DFT results

Calculations on an antimony-for-arsenic substitution in zinc-blende InAs (F-43m) (1 × 10²⁰ neutral defects per cubic centimeter) with PBEsol (partly with r2SCAN force constants) + T-matrix and Boltzmann transport (remark: the same calculation in r2SCAN missed its lab check; the host's gap nearly or wholly closes in this functional) yield a lattice thermal conductivity at 200 K of 26.2 W/(m K), a lattice thermal conductivity at 400 K of 12.1 W/(m K) and a lattice thermal conductivity at 600 K of 7.52 W/(m K).